First-principles data

crystal	space group	case	method	result
orthorhombic HfGeSi₂O₈	Pmmm, #47	pressure: 10 GPa	HSE06@PBE	calculated electronic band gap 3.8 eV
tetragonal Ni₃In₄	I4/mmm, #139	-	DFT-LDA	volume 16 Å³ per atom
orthorhombic RuFe	Cmmm, #65	-	GGA-PBE	average DOS within approximately ±0.2 eV of the Fermi level 1.303 states/eV per atom; ⟨v_F⟩ 3.643 10⁵ m/s; DOS spin polarization near E_F 5.65 %; largest local spin magnetic moment μ_spin 2.637 Bohr magnetons
VN	P63/mmc	+1.5% biaxial strain in the (0001) plane	GGA-PBE	ε_⊥ (normal to the (0001) plane) -0.546 %
monoclinic InGaAlP₃	Cm, #8	-4.5% strain along the [010] axis, no transverse cell relaxation	GGA-PBE	avg. NN distance r_NN 2.378 Å; distance from phosphorus to the closest atom in its first coordination shell 2.349 Å; longest P–X distance (X = first-shell neighbor) 2.550 Å
tetragonal Sc₂InN₃	I4/mmm, #139	ε_[110] = +1.5%, uniaxial	MACE-MPA-0+D3(BJ) (machine-learned potential)	E_strain 2.264 meV atom⁻¹; longitudinal stress in uniaxial tension (+) or compression (−) 4.032 GPa
orthorhombic PdHg₂Zn	Pmm2, #25	biaxial ε_∥ = +1.5%, (001) plane	GGA-PBEsol	longest Hg–X distance (X = first-shell neighbor) 3.132 Å; ε_⊥ (normal to the (001) plane) -2.697 %
WMoTe4	P-6m2	-	rVV10	m_e* 0.50 m_e